Computed values

Crystal	Case	Theory	Remark	HOMO energy referenced to vacuum at the atom-bearing face [eV]	E<sub>LUMO</sub> − E<sub>vac</sub> (atom side) [eV]
Sc single atom on pristine 1T-phase HfSe<sub>2</sub> monolayer, free-standing	where it lands, in a periodic sheet of 48 atoms	HSE06+rVV10 on r2SCAN+rVV10 geometries	the spin state depends on the k-mesh	-4.52	-4.07
one Y atom on free-standing monolayer h-BN with a 21.8° tilt boundary of pentagons and heptagons, with N-N bonds	where it lands from above, in a periodic sheet of 96 atoms	r2SCAN+rVV10	the cell has a second, opposite boundary	-3.15	-2.48
one Ca atom on free-standing monolayer 1H-MoSe2 with O in place of one Se of the upper face	where it lands from above, in a periodic sheet of 81 atoms	HSE06+rVV10 on r2SCAN+rVV10 geometries	-	-3.74	-3.33
one Au atom on free-standing single-layer 1H-MoS<sub>2</sub> with 2 S vacancies at nearest separation across the two faces, at +4% (tensile) biaxial strain	where it lands, in a periodic sheet of 79 atoms	r2SCAN+rVV10	-	-5.51	-4.99